Simulation summary

With PBE, we obtain for Rh$_{3}$Ga (P6$_{3}$/mmc) a density of 11.10 g/cm³, an energy above competing phases of 47 meV/atom, a cohesive energy of 5.24 eV/atom and a states at Fermi level of 0.78 per eV per atom.
Calculations on NbCl (P63/m) with r²SCAN+rVV10 yield a formation energy of -0.85 eV per atom.
Calculations on TiPdSi (P-62m) with r2SCAN yield a calculated band gap of 0.00 eV.
With r2SCAN, we obtain for Li3SbO4 (P-1) a density of 4.57 g/cm³, an energy above competing phases of 40 meV/atom and a cohesive energy of 4.31 eV/atom.